First-principles data

At the SevenNet-l3i5 (machine-learned potential) level, Au2CuIn3 (space group P-3m1) shows a bulk modulus of 67 GPa.